First-principles data

r2SCAN+rVV10 run on alpha-GeSe, Br_Se finished: Br–Ge nearest-neighbour bond length for charge +1 = 2.64 Å, displacement of Br from the lattice site in charge state +1 = 0.14 Å, Br–Ge nearest-neighbour bond length for charge -1 = 2.57 Å, displacement of Br from the lattice site in charge state -1 = 0.14 Å